DFT results

Q: What does DFT-r2SCAN give for cubic Ti4ON3 (space group Pm-3m, no. 221) (at 600 kelvin) (remark: metallic, and in good metals electrons carry most of the heat; by r2SCAN, their part is 26 W/(m K) at 300 K; the lattice part leaves out scattering by electrons, so may be too high)?
A: The lattice thermal conductivity κL is 22 W/(m K), the κ_lat without phonon-isotope scattering is 23 W/(m K), the lattice thermal conductivity at a grain size of 100 nm is 12 W/(m K), the lattice contribution to the thermal diffusivity is 5.4 mm²/s, the constant-volume volumetric heat capacity ρc_v is 4.04 MJ/(m³ K) and the anharmonic phonon line width in % of frequency (heat-capacity-weighted average) is 2.5.

Q: What does DFT-r2SCAN give for Dion–Jacobson layered perovskite Nb2LaCsO7?
A: The frequency of the most intense IR-active phonon is 160 cm⁻¹, the intensity of the strongest infrared line is 4244 km/mol, the sum of IR intensities is 14967 km/mol and the ωLO,max is 926 cm⁻¹.

Q: What does HSE06 + SOC give for free holes in orthorhombic CoWB (space group Pnma, no. 62)?
A: The S at carrier concentration 1e+18 cm⁻³ and T = 300 K is -6 uV/K, the S at carrier concentration 1e+19 cm⁻³ and T = 300 K is -6 uV/K, the S at carrier concentration 1e+20 cm⁻³ and T = 300 K is -6 uV/K and the S at carrier concentration 1e+21 cm⁻³ and T = 300 K is -4 uV/K.

Q: What does DFT-r2SCAN give for orthorhombic Ga5As3S3 (space group Pmm2, no. 25)?
A: The average on-site harmonic force constant for gallium is 166 N/m, the average on-site harmonic force constant for arsenic is 196 N/m and the average on-site harmonic force constant for sulfur is 134 N/m.

Q: What does HSE06 + SOC give for free holes in triclinic Ta4InBi3O16 (space group P1, no. 1)?
A: The S at carrier concentration 1e+18 cm⁻³ and T = 600 K is 709 uV/K, the S at carrier concentration 1e+19 cm⁻³ and T = 600 K is 511 uV/K, the S at carrier concentration 1e+20 cm⁻³ and T = 600 K is 312 uV/K and the S at carrier concentration 1e+21 cm⁻³ and T = 600 K is 112 uV/K.

Task: estimate the HSE06 + SOC result for tetragonal Ru2CaAs2 (space group I4/mmm, no. 139).
Answer: a-axis Seebeck coefficient αa (undoped, T = 300 K) -1 uV/K, a-axis Seebeck coefficient αa (undoped, T = 600 K) -2 uV/K, a-axis Seebeck coefficient αa (undoped, T = 900 K) -3 uV/K, c-axis Seebeck coefficient αc (undoped, T = 300 K) -1 uV/K, c-axis Seebeck coefficient αc (undoped, T = 600 K) -2 uV/K and c-axis Seebeck coefficient αc (undoped, T = 900 K) -2 uV/K

Q: What does DFT-r2SCAN give for cubic Er4Sb3 (space group I-43d, no. 220)?
A: The superconducting Tc at mu* = 0.10 in the absence of 4f moments is 1.9 K and the superconducting Tc at mu* = 0.16 in the absence of 4f moments is 0.70 K.

Task: estimate the DFT-r2SCAN result for β-Ta (space group P-421m, no. 113) (at 300 kelvin).
Answer: 50% thermal conductivity accumulation frequency 56 cm⁻¹ and 90% thermal conductivity accumulation frequency 133 cm⁻¹